Within r²SCAN, ω-titanium (remark: doubtful: the average over energy may be far from the value at the Fermi level itself, and can even change the other way) is found to have a DOS within ~0.2 eV of EF of 0.803 states/eV per atom.
lithium scandium oxide (space group Pnma) was studied in r²SCAN, where its volume equals 12 A^3/atom.